First-principles data

LDA on rescaled PBEsol geometries predicts that the (3 3 1) face of TiN (Fm-3m, #225) (unreconstructed step, vicinal (111) with Ti-terminated terraces, second-lowest-energy edge in PBEsol at midway chemical potentials, least-coordinated atom Ti (2 neighbours), 0.33 N atoms per period missing compared with bulk and terraces) (remark: not checked against measurements) has a surface energy σ (chemical potentials midway between the pure elements' limits) of 4.75 J/m².
transition-state theory with Eckart tunneling on PW6B95-D3(BJ)//ωB97X-D3(BJ) gives the homogeneous gas-phase protolytic reaction between Ta(NH2)3I2 and NH3 producing Ta(NH2)4I and HI (remark: the same calculation in ωB97M-V missed its lab check on rates) a decadic logarithm of the reaction rate constant in cm³ per molecule per second at 100 °C in the high-pressure limit of -18.8, a decadic logarithm of the reaction rate constant in cm³ per molecule per second at 200 °C in the high-pressure limit of -17.7, a decadic logarithm of the reaction rate constant in cm³ per molecule per second at 300 °C in the high-pressure limit of -16.9 and a decadic logarithm of the reaction rate constant in cm³ per molecule per second at 400 °C in the high-pressure limit of -16.3.
DD-RSH-CAM gives palladium substituting for tantalum (PdTa) in LiNbO3-type LiTaO3 (remark: less sure for a partly filled d or f shell; an unsure finite-size correction; a charge may not be stable) a (4−/5−) level relative to the valence band maximum of 5.82 eV and a (4−/5−) level's depth below the conduction band minimum of 0.72 eV.
RPBE predicts that diffusion of the pair of substitutional Zn and a vacancy on Ni sites along the Σ5 (310)[001] symmetric tilt grain boundary in CsCl-type NiAl (remark: not checked against measurements) has an E_seg relative to the same defect in bulk NiAl (negative = bound) of -1.12 eV.
r2SCAN+rVV10 predicts that the reaction Si-H* + Ti(C5Me5)(OMe)3 → Si-Ti(C5Me5)(OMe)2* + MeOH (ligand exchange on a hydrogen-ended surface) on Si(100)-(2×1):H (one H per dimer atom) (periodic cell with a 1.18 nm² cross section) (remark: its k-points omit Γ, so the gap may be too wide) has a calculated thin-slab band gap including surface states before the reaction of 1.69 eV and a calculated thin-slab E_g including surface states after reaction and desorption of any gaseous byproduct of 1.68 eV.
r2SCAN+rVV10//rev-vdW-DF2 predicts that CH3OH* → CH3O* + H* on Ru(0001) precovered with 9.8 CO/nm² (simulation cell of 1.02 nm² in the surface plane) (remark: not checked against measurements) has a reaction energy with each species adsorbed separately of -0.48 eV.
HSE06 on r2SCAN+rVV10 geometries predicts that HfSSe (S-Hf-Se upward) on HfSe2, AbC AcB stacked heterobilayer (registry given bottom first, anions in caps, strained to a shared lattice constant a) (remark: not checked against measurements) has an absolute Γ-point VBM position (referenced to the vacuum above) of -6.030 eV, a layer-projected weight of the valence band maximum (VBM) on layer 1 from the bottom of 100 %, a layer-projected weight of the valence band maximum (VBM) on layer 2 from the bottom of 0.00 %, an E_CBM at M w.r.t. the vacuum above the top surface of -4.879 eV, a share of the CBM partial charge density in layer 1 from the bottom of 80 % and a share of the CBM partial charge density in layer 2 from the bottom of 20 %.
r2SCAN+rVV10 predicts that the reaction F* + H* → HF (ligand's removal by adsorbed hydrogen; following HF → F* + H*) on Al(111) clean surface (1.10 nm² slab cell) (remark: not checked against measurements) has a ΔE_rxn (separated products) of 1.27 eV, an energy change of reaction up to the adsorbed products of 1.11 eV and a desorption energy of the volatile product of 0.17 eV.
ωB97X-D3(BJ) gives the vapor-phase ligand metathesis of In(CH3)Cl2 with Al(CH3)3 giving In(CH3)2Cl and Al(CH3)2Cl an In-C distance (new bond, first product) of 2.12 Å, an In–C Mayer bond order in the first product (new bond) of 1.06, a partial atomic charge (Hirshfeld) on In in product 1 of 0.62 e, a distance between the newly bonded Al and Cl atoms in the second product of 2.11 Å, an Al-Cl Mayer BO (bond formed, product 2) of 1.14 and a partial atomic charge of aluminum in the second product (Hirshfeld method) of 0.58 e.
HSE06 gives N on O's site near the interface of amorphous Al2O3 on ZnO(11-20) (2.3 Å into the ZnO from interface 1) (remark: one site in one model; a metastable level; this method missed its lab check) a +2/+1 CTL relative to the ZnO VBM of 1.82 eV and a +1/0 CTL relative to the ZnO VBM of 1.00 eV.
HISS gives a vacancy–phosphorus defect pair (VSi–PSi) in α-quartz SiO2 (total spin moment of 0 μB in the -1 charge state and 1 μB in the -2 charge state) (remark: a lower electronic state was found; one charge is never the lowest (negative U); such values missed their lab check) a relaxation energy in charge state -1, from the equilibrium geometry of charge state -2 of 4.66 eV.
r2SCAN gives an In atom (bonded to 4 O and 1 H; to 5 O without the defect; 1.84 Å from the defect) at an O vacancy with one H 2.6 Å away (charge -1; as H on metal; the missing O was bonded to 2 In and 1 Zn; the metals nearest to the vacant site are Zn at 1.7 Å, In at 1.7 Å, In at 1.9 Å, In at 3.2 Å and Zn at 3.7 Å) in amorphous InZnO_x (In/Zn = 1/2) (remark: not checked against measurements; a learned potential made the glass; metals trap two of the electrons, and in HSE06 such forms are almost never as stable as charge +1; without the cell's charged background, about 0.2 eV higher per unit of positive charge; with the core hole its sign may differ) an In 1s XPS binding energy shift (initial-state approximation) referenced to the mean of all In sites in the defect-free film of 0.04 eV and an In 1s binding energy shift without final-state effects, relative to the same atom in the absence of the defect of 0.02 eV.
PBEsol ΔSCF on r2SCAN+rVV10 geometries gives a surface In atom (bonded to 5 O, and to O of the adsorbate; 1.5 Å below the adsorbate-free surface's top heavy atom; one of 2 alike) beside reacted HCOOH (split into CHO2 (on In) and H (on O)) on fluorinated bixbyite In2O3(111) at a bridging F coverage of 3.4 nm⁻² (adsorbed at an areal density of 0.56/nm²) (remark: its lab check passed, but had no case like this; other products may be lower) an In 3d5/2 core-level shift with respect to the substrate line of 0.36 eV.
rev-vdW-DF2 gives an ordered monolayer of the carboxylic acid C9H18O2 (R-COOH → RCOO* + H*, R = octyl, H* on a surface anion) on bare anatase TiO2(101) (remark: this kind of calculation missed its lab check) an energetically most favorable coverage on a per-molecule basis (out of 2.58, 3.45 and 5.17) of 3.45 molecules/nm².
BEEF-vdW on rescaled rev-vdW-DF2 geometries predicts that interstitial H in the Mo(100) subsurface (hydrogen overlayer of 15.1 atoms/nm² (12 per cell), most loosely bound atom at its most stable interstitial site 2.15–4.3 Å deep, others left adsorbed) (remark: the same calculation in rev-vdW-DF2 missed its lab check on pure metals) has an energy with respect to surface-adsorbed H of 1.10 eV.
harmonic transition-state theory on rev-vdW-DF2 predicts that the reaction Cu(hfac)(cod)* → Cu(hfac)* + cod* on Al-terminated θ-CuAl2(001) precovered with 15.9 Al per nm² (1.83 nm² cell, cod: 1,5-cyclooctadiene, hfac: hexafluoroacetylacetonate) (remark: this method missed its lab check on clean surfaces' barriers; the saddle has no imaginary mode on a rigid slab; the surface itself rearranges; may be too fast, as any rise to the separated fragments isn't counted) has a reactive sticking coefficient at 300 °C (log10) of 0.0.